DFT results

gaseous GaMe2(PMe3) (name: dimethyl(trimethylphosphine)gallium) was studied in ωB97M-V//ωB97X-D3(BJ) (remark: not checked against measurements), where its IE_ad equals 4.61 eV.

Within PBE0-D3(BJ)//ωB97X-D3(BJ), gaseous IrClBr (name: bromochloroiridium) (remark: not checked against measurements; a ground state's spin is unsure) is found to have an IE_ad of 9.59 eV.

gaseous BiMe3 (name: trimethylbismuth) was studied in CCSD(T)//ωB97X-D3(BJ), where its IE_ad equals 8.02 eV.

Within ωB97M-V//ωB97X-D3(BJ), gaseous MnOCl (name: chlorooxomanganese) (remark: not checked against measurements; spin-contaminated; a ground state's spin is unsure) is found to have an adiabatic ionization potential with rearrangement of the cation of 9.89 eV.

gaseous GaMe2(iBu) (name: isobutyldimethylgallium) was studied in PBE0-D3(BJ)//ωB97X-D3(BJ) (remark: not checked against measurements), where its IE_ad equals 7.87 eV.

gaseous HO2 (name: hydroperoxyl radical) was studied in PBE0-D3(BJ)//ωB97X-D3(BJ), where its IE_ad equals 11.16 eV.

gaseous GaMe2(NH2) (name: amidodimethylgallium) was studied in ωB97M-V//ωB97X-D3(BJ) (remark: not checked against measurements), where its IE_ad equals 8.59 eV.

gaseous GaCl3(PH3) (name: trichloro(phosphine)gallium) was studied in r2SCAN-D4//ωB97X-D3(BJ) (remark: not checked against measurements; DFT may falsely share the charge between the ion's pieces), where its adiabatic IE to a weakly bound cationic complex of fragments equals 9.61 eV.

Within ωB97M-V//ωB97X-D3(BJ), gaseous CHF2CH2CF2 (remark: not checked against measurements) is found to have an IE_ad of 7.88 eV.

Within r2SCAN-D4//ωB97X-D3(BJ), gaseous AsCl2(NHMe) (name: dichloro(methylamino)arsine) (remark: not checked against measurements; the ion is at best metastable) is found to have an IE_ad of 8.72 eV.

gaseous InMe2(SMe2) (name: (dimethyl sulfide)dimethylindium) was studied in ωB97M-V//ωB97X-D3(BJ) (remark: not checked against measurements), where its IE_ad equals 5.03 eV.

Within ωB97M-V//ωB97X-D3(BJ), gaseous MoCl4(SH) (name: tetrachloro(sulfanyl)molybdenum) (remark: not checked against measurements) is found to have an adiabatic IE to a weakly bound cationic complex of fragments of 8.33 eV.

Within ωB97M-V//ωB97X-D3(BJ), gaseous NiCl(thf) (name: chloro(tetrahydrofuran)nickel) (remark: not checked against measurements) is found to have an IE_ad of 7.42 eV.

Within B2GP-PLYP-D3(BJ)//ωB97X-D3(BJ), gaseous OsCp (name: (cyclopentadienyl)osmium) (remark: not checked against measurements; a structure keeps a stray imaginary mode) is found to have an IE_ad of 6.11 eV and an EA_v of 0.68 eV.

gaseous Rh(acac)2 (name: bis(acetylacetonato)rhodium) was studied in B2GP-PLYP-D3(BJ)//ωB97X-D3(BJ) (remark: not checked against measurements; a ground state's spin is unsure), where its IE_ad equals 7.35 eV.

Within ωB97M-V//ωB97X-D3(BJ), gaseous PMe(NHtBu) (name: (tert-butylamido)(methyl)phosphorus) (remark: not checked against measurements) is found to have an IE_ad of 6.08 eV.

gaseous ZrBr3 (name: zirconium tribromide) was studied in CCSD(T)//ωB97X-D3(BJ) (remark: not checked against measurements), where its IE_ad equals 7.70 eV and its EA_v equals 1.44 eV.

gaseous MoO (name: molybdenum monoxide) was studied in PBE0-D3(BJ)//ωB97X-D3(BJ) (remark: a ground state's spin is unsure), where its IE_ad equals 7.63 eV.

Within CCSD(T)//ωB97X-D3(BJ), gaseous CuI2 (name: copper diiodide) (remark: not checked against measurements; includes a large, rough spin-orbit shift; a ground state's spin is unsure) is found to have an IE_ad of 8.60 eV.

gaseous Co(acac)2 (name: bis(acetylacetonato)cobalt) was studied in ωB97M-V//ωB97X-D3(BJ) (remark: not checked against measurements), where its IE_ad equals 7.75 eV.

gaseous TiCl3(OtBu) (name: (tert-butoxo)trichlorotitanium) was studied in ωB97M-V//ωB97X-D3(BJ) (remark: not checked against measurements; the ion is at best metastable), where its IE_ad equals 10.03 eV.

Within ωB97M-V//ωB97X-D3(BJ), gaseous ZnEt(py) (name: ethyl(pyridine)zinc) (remark: not checked against measurements) is found to have an IE_ad of 4.67 eV.

Within PBE0-D3(BJ)//ωB97X-D3(BJ), gaseous WMe3 (name: trimethyltungsten) (remark: not checked against measurements; a ground state's spin is unsure) is found to have an IE_ad of 6.89 eV.

gaseous VCl3(NHMe) (name: trichloro(methylamido)vanadium) was studied in B2GP-PLYP-D3(BJ)//ωB97X-D3(BJ) (remark: not checked against measurements; the double hybrid and the other functionals disagree; spin-contaminated; the ion is at best metastable), where its IE_ad equals 7.09 eV.

gaseous VBr (name: vanadium monobromide) was studied in PBE0-D3(BJ)//ωB97X-D3(BJ) (remark: not checked against measurements), where its IE_ad equals 7.44 eV and its EA_v equals 0.96 eV.

gaseous PH2Cl (name: chlorophosphine) was studied in CCSD(T)//ωB97X-D3(BJ) (remark: not checked against measurements), where its IE_ad equals 9.68 eV, its adiabatic electron affinity Eea equals 0.63 eV and its first VDE of the corresponding monoanion equals 2.37 eV.

gaseous MnI3 (name: manganese triiodide) was studied in r2SCAN-D4//ωB97X-D3(BJ) (remark: not checked against measurements), where its adiabatic ionization potential with rearrangement of the cation equals 8.66 eV and its adiabatic electron affinity Eea equals 4.31 eV.

Within CCSD(T)//ωB97X-D3(BJ), gaseous Ir(OAc) (name: (acetato)iridium) (remark: not checked against measurements; a ground state's spin is unsure) is found to have an IE_ad of 7.65 eV and an EA_v of 1.37 eV.

Within r2SCAN-D4//ωB97X-D3(BJ), gaseous SiCl3Br (name: bromotrichlorosilane) is found to have an IE_ad of 10.60 eV.

gaseous C6H4F (SMILES Fc1cc[c]cc1) was studied in ωB97M-V//ωB97X-D3(BJ) (remark: not checked against measurements), where its IE_ad equals 8.42 eV.

Within PBE0-D3(BJ)//ωB97X-D3(BJ), gaseous AlMe2(NHMe) (name: dimethyl(methylamido)aluminium) (remark: not checked against measurements) is found to have an IE_ad of 8.07 eV.

Within ωB97M-V//ωB97X-D3(BJ), gaseous NbF4(NHMe) (name: tetrafluoro(methylamido)niobium) (remark: not checked against measurements; the ion is at best metastable) is found to have an IE_ad of 9.26 eV.